Computed values

crystal & symmetry & case & functional & remark & energy of substitution [eV] \\
\hline
Pd$_{4}$Hf$_{3}$Ge$_{2}$Si$_{2}$ & #12 & point defect $\mathrm{Ta_{Hf}}$ (13-fold site), 1 in every 9 substituted & SevenNet-0 (machine-learned potential) & - & 1.13 \\
Ti$_{3}$Cr$_{2}$CN$_{4}$ & #160 & vanadium substitutional on Ti (site 3 of 3), 1 in every 12 substituted & SevenNet-l3i5 (machine-learned potential) & - & 0.86 \\
Sn$_{2}$Si$_{9}$C & #156 & point defect $\mathrm{Ga_{Si}}$ (site 6 of 9), 1 in every 27 substituted & DFT (LDA) & doubtful: it includes the strain energy of another functional's geometry & 0.12 \\
Ga$_{4}$In$_{4}$P$_{7}$As & #8 & point defect $\mathrm{Pb_{In}}$ (site 1 of 4), 1 in every 12 substituted & PBEsol+D3 & doubtful: it includes the strain energy of another functional's geometry & 1.56 \\
Al$_{3}$Co$_{6}$NbTi$_{2}$ & #25 & point defect $\mathrm{Mg_{Ti}}$ (next to 4 Al and 8 Co), 1 in every 8 substituted & DFT (r2SCAN) & - & 0.84 \\
Sc3Te2Se2 & P-1 & Y substituting for Sc (next to 3 Se and 3 Te), 1 in 12 & hybrid DFT (HSE06) & - & -0.38 \\
Cr3Si-type trimolybdenum silicide & - & point defect $\mathrm{Ta_{Mo}}$, 1 in every 24 substituted & r2SCAN+SOC & doubtful: it includes the strain energy of another functional's geometry & -0.31 \\
Cd$_{4}$MgS$_{2}$Se$_{3}$ & #8 & point defect $\mathrm{Li_{Cd}}$ (site 2 of 4), 1 in every 12 substituted & r2SCAN+D3(BJ)-ATM & - & 0.21 \\
Ga$_{2}$In$_{2}$Mg & #127 & point defect $\mathrm{Tl_{In}}$, 1 in every 12 substituted & DFT (r2SCAN) & - & 0.23 \\
Ti$_{2}$Hf$_{2}$S$_{5}$Se$_{3}$ & #6 & point defect $\mathrm{Cl_{Se}}$ (site 1 of 3), 1 in every 6 substituted & r2SCAN+D3(BJ) & - & -0.85 \\
Ag$_{5}$Pd & #65 & point defect $\mathrm{Au_{Pd}}$, 1 in every 6 substituted & optB88-vdW & doubtful: it includes the strain energy of another functional's geometry & 0.09 \\
Y$_{6}$Si$_{2}$SbTe$_{3}$ & #2 & point defect $\mathrm{In_{Si}}$, 1 in every 6 substituted & PET-OMAD-S (machine-learned potential) & - & 1.56 \\